Simulation summary

According to HSE06, Ca on Al's site next to Zn on Al's site in wurtzite AlN (P63mc) (charge -1, spin 1/2, about Cs symmetry, nucleus: Al with 4 N at 1.88 to 1.90 Å, 3.21 Å from the atom with the most spin) (remark: the isotropic part lacks core polarization) has a ²⁷Al Fermi contact coupling A_iso of 0.98 MHz and an axial part b of the aluminum-27 hyperfine interaction (A∥ = A_iso + 2b) of 0.63 MHz.
According to r2SCAN+rVV10 on rescaled r2SCAN geometries, an interstitial S atom (S(i)) in cubic Ni3Al (No. 221) (p(H2S) = p(H2) = 1 bar, assuming no compound formation) (remark: not checked against measurements; run without spin, though r2SCAN would give the crystal moments) has a log₁₀ solubility of S (S/host atomic ratio) at 100 °C of -21.7, a log₁₀ solubility of S (S/host atomic ratio) at 400 °C of -13.7 and a log₁₀ solubility of S (S/host atomic ratio) at 800 °C of -9.9.
At the r2SCAN+rVV10 level, an O atom (in C5CrO5; bonded to C, and to Hf of the surface; one of 2 alike) of the adsorbed product of the step Cr(CO)6 → Cr(CO)5* + CO on hydroxylated m-HfO2(-111) with terminal and bridging OH coverages of 2.3 and 2.3 nm⁻² (surface coverage 0.76 nm⁻²) (remark: the product may have lower forms) shows an O-C bond distance of 1.17 Å, a length of the O-Hf bond to the substrate of 2.51 Å and a perpendicular height above the outermost heavy atom of the adsorbate-free substrate of 0.9 Å.
At the ωB97M-V//ωB97X-D3(BJ) level, the gas-phase ligand exchange PtF6 + Ga(CH3)3 → Pt(CH3)F5 + Ga(CH3)2F (remark: not checked against measurements; the saddle lies below the separated products; a far lower saddle may exist; strong spin-orbit coupling is left out) shows an activation enthalpy at 298 K relative to the separated reactants on the triplet surface of -293.8 kJ mol⁻¹.
At the PBEsol on HSE06 geometries level, a vacancy of Ge next to interstitial F in diamond-cubic Ge (Fd-3m) (at the measured lattice, charge -1, spin 1, about Cs symmetry, nucleus: Ge with 3 Ge at 2.45 to 2.50 Å and 1 F at 2.74 Å, with the most spin, mean of 2 alike) (remark: the ground state is unsure; probably depends on the cell's size; not a gapped ground state in this method) shows a net spin within the atom's Voronoi cell of 0.223 electrons.
According to HSE06 on r2SCAN+rVV10 geometries, perovskite BaZrO3 with 2 Al for Zr and 1 O vacancy in 8 formula units (lowest arrangement found, stress-free, space group Amm2) (remark: not checked against measurements; its symmetry isn't settled) has a calculated electronic band gap of 4.49 eV.
At the PBEsol level, the band of the symmetric Si-C stretch of CH3 bonded to Si (mixed with the motion of the slab's own bonds; one mode per cell) at the reacting site after the step SiMe3(NMe2) → SiMe3* + NMe2* on siloxane-terminated α-quartz SiO2(0001) (computational cell 1.4 nm² in area) (remark: not checked against measurements; the product may have lower forms; less sure, as it couples to atoms that were held) shows an out-of-plane IR intensity per cell of 10 km/mol.
At the LAK on r2SCAN geometries level, an O atom (bonded to 1 In, 2 Ga and 1 Zn; 3.08 Å from the defect) at interstitial H (charge +1; as a hydroxyl; nearest metals Ga at 2.2 Å, Zn at 2.4 Å, Ga at 2.7 Å, In at 2.8 Å and In at 2.9 Å) in non-crystalline In–Ga–Zn oxide with [In]:[Ga]:[Zn] = 1:4:1 (remark: such values missed their lab check; a learned potential made the glass) shows an oxygen-17 quadrupolar coupling C_Q of -1.44 MHz.
According to r2SCAN, a F–H defect pair (F(O)–H(i)) in tetragonal ZrSiO4 (No. 141) (charge 0, C1 symmetry, local vibrational mode: the 3rd highest of 4, in a phonon gap) (remark: its lab check passed, but had no case like this) has a deuterium isotopic shift Δν in the harmonic approximation (D substituted for the defect H) of -11.1 cm⁻¹ and a H/D wavenumber ratio in the harmonic approximation on deuteration of the defect of 1.013.
At the PBEsol on r2SCAN geometries level, Nb_i in amorphous Ru72B28 (largest-void insertion with ionic relaxation, mean of the per-site values) (remark: not checked against measurements; a learned potential made the glass) shows a solution energy relative to bulk Nb of -0.30 eV.
According to optB86b-vdW on r2SCAN geometries, Na in solid solution in cubic Ag (No. 225) (remark: the same calculation in r2SCAN missed its lab check on differences between solutes) has an equilibrium vacancy-mechanism diffusion activation energy Q, measured from its lowest-energy site of 1.47 eV.
According to r2SCAN+rVV10, Mg-doped rocksalt ZnS with 16.7% of the cation sites substituted (stress-free, Zn40Mg8S48 SQS supercell, one configuration) has an effective coordination number of Zn of 5.9, an average bond length of Zn of 2.523 Å, an effective coordination number of Mg of 6.0, an average bond length of Mg of 2.572 Å, an effective coordination number of S of 5.9 and an average bond length of S of 2.531 Å.
According to RPBE//r2SCAN+rVV10, the reaction Ga(OCH3)* + Cl* + CH3OH(g) → Ga(OCH3)2* + HCl(g) at a top Ga atom (originally bonded to 3 N and 2 Cl) on 3/4-ML Cl-covered GaN(0001) (ML = one Cl per top Ga) (periodic surface cell, 1.05 nm² in area) (remark: not checked against measurements; a state may be metastable; the polar slab has an unscreened field) has a reaction energy for uptake of the ligand of 0.39 eV.
At the RPBE//rev-vdW-DF2 level, the reaction Rh(hfac)(CO)2* → Rh(CO)2* + hfac* on Rh(111) precovered with 2.5 CH3 per nm² (1.57 nm² cell, hfac: hexafluoroacetylacetonate) (remark: the barrier may be too high, as the path starts above the reactants' lowest state; the search may have missed a lower arrangement of the layer) shows an activation energy from the adsorbed reactant of 0.65 eV, a TS energy vs. gas-phase reactant of 0.22 eV and a ΔΔE_TS (covered − clean, each vs. gas phase) of -0.26 eV.
At the optB88-vdW//rev-vdW-DF2 level, CH3C(CH2)OH(a) → CH3C(CH)OH(a) + H(a) on the Ir(100) facet (remark: not checked against measurements) shows a reaction energy with each species adsorbed separately of -0.24 eV.
According to r2SCAN with HSE06 band edges + a hydrogenic model with r2SCAN's band mass, interstitial Ag in zinc-blende CdS (F-43m) (remark: a lower state may be missing; less sure for a partly filled d or f shell) has a (+/0) level relative to the valence band maximum of 2.08 eV and a (+/0) level's depth below the conduction band minimum of 0.03 eV.
According to HSE06 on r2SCAN geometries, an In atom (bonded to 5 O; 3.82 Å from the defect) at an O vacancy holding one H (charge +1; as H on metal; the missing O was bonded to 2 In and 1 Ga; nearest metals In at 1.8 Å, In at 2.2 Å, Ga at 2.8 Å, In at 3.2 Å and In at 3.6 Å) in non-crystalline In–Ga–Zn oxide with [In]:[Ga]:[Zn] = 10:1:1 (remark: such values missed their lab check, which had only other elements; a learned potential made the glass) has an indium-115 quadrupolar coupling C_Q of -208 MHz.
At the PBEsol on r2SCAN+rVV10 geometries level, a short-circuited Ru(0001)/ZrO2(111)/Ru(0001) capacitor with a polar Pca2_1 film (6 cation planes thick, hcp Ru strained to fit the film, abrupt single-domain model, polarization counted from cubic fluorite, with 1/2 N added for each outermost cation at its top interface) (remark: not checked against measurements) shows a ΦBn(P↑) − ΦBn(P↓), averaged over both interfaces of -0.03 eV and a ΔE (Pup state minus P_down state) of -0.44 J/m².
At the LAK with a full core hole on r2SCAN geometries level, an O atom (neighbours Ga at 1.78 Å (which has 4 O), Ga at 1.79 Å (5 O)) in a-InGaZnO4 (cooling rate 270 K/ps) (defect-free cell from quench 6, reconstructed into a lower-energy geometry, 1 eV spectral smearing, energy scale anchored to the experimental peak of ZnO) (remark: not checked against measurements; a learned potential made the glass) shows an O K-edge peak absorption cross section (single peak) of 1.04 Mb.
At the r2SCAN+rVV10 level, a Si dangling bond back-bonded to two C and one O near the SiO2/3C-SiC(001) interface (0.8 Å into the 3C-SiC from interface 1, total charge 0, reaction: Si• + H2O → Si-OH + H) (remark: one path at one site in one model; the bonds that change differ from those named; not checked against measurements) shows an IS energy referenced to the separated reactants, neutral dangling bond and gas-phase H2O of -0.54 eV.
According to transition-state theory on RPBE//r2SCAN+rVV10, the etch step CF4(g) → CF3 (on 1 O and 1 Zr) + F (on 2 Zr) (CF4 breaking its C-F bond) on adsorbate-free monoclinic ZrO2(001) (simulation box with 1.07 nm² in-plane area) (remark: not checked against measurements; the surface is metastable, as it has a lower form) has a log10 of the elementary-step rate per free surface site in s⁻¹ from the gas at p = 1 Torr and T = 25 °C of -34.4, a log10 of the elementary-step rate per free surface site in s⁻¹ from the gas at p = 1 Torr and T = 250 °C of -18.8 and a log10 of the elementary-step rate per free surface site in s⁻¹ from the gas at p = 1 Torr and T = 600 °C of -10.2.
At the LAK ΔSCF on r2SCAN geometries level, a Ga atom (neighbours O at 1.81, 1.83 and 1.88 Å; H at 1.60 Å; nearest metal Zn at 2.89 Å; 1.53 Å from the defect) at an O vacancy holding two H (charge +2; as one H on metal and a hydroxyl; the missing O was bonded to 2 Ga and 1 Zn; nearest metals Ga at 1.5 Å, Zn at 2.4 Å, Ga at 2.5 Å, Zn at 3.1 Å and Zn at 3.3 Å) in amorphous Ga-Zn oxide (Ga:Zn = 1:1) (remark: not checked against measurements; a learned potential made the glass; without the cell's charged background, about 0.2 eV higher per unit of positive charge) shows an EB(Ga 2p) − ⟨EB(Ga 2p, defect-free film)⟩ of 0.30 eV.
At the r2SCAN+rVV10 level, the reaction Si-O + H2 → Si-H + H-O of one molecule with one Si-O bond in Zn2SiO4 in the amorphous state (product end of the path, representative 1.6 Å Si–O bond, Si with 4 O, departing O with 1 Si and 2 Zn at 96° and 149° to the bond) (remark: a learned potential made the glass; other bonds change too; reducing the cations instead may be far more favourable; the attacked bond doesn't fully break) shows a q_Bader(attacked Si) of 3.12 e, a leaving O Bader charge of -1.44 e, a QTAIM charge of the molecule's attacking H atom of -0.66 e and a Bader charge q(H) of the transferred atom of 0.64 e.
At the optB86b-vdW on r2SCAN geometries level, V migration by the interstitial mechanism in Ti3SiC2 (P63/mmc) shows a m_V at the TS of 0 Bohr magnetons.